First-principles data

PET-OMAD-S (machine-learned potential) run on Ti₄Cu₃ (space group P6/mmm) finished: E_form = -0.10 eV per atom
HSE06 run on CaAlSiN₃ (space group P2₁) finished: E_form = -1.39 eV per atom
LDA run on Zr2Ir3Ni3 (space group Pmmm) (remark: doubtful: it includes the strain energy of another functional's geometry) finished: E_form = -0.59 eV per atom
r²SCAN run on ordered BeGeP₀.₅Sb₁.₅ (space group C2) finished: E_form = -0.05 eV per atom